Computed values

DFT-PBEsol predicts that a (100)-oriented PdNiGe2 surface [Pmn21, #31] (3.6 Å thick) has a surface energy per unit area of 1.42 J/m2.